| Crystal | Method | Energy of formation [eV per atom] |
|---|---|---|
| Suzuki-type Na6MgCl8 | r2SCAN meta-GGA | -2.12 |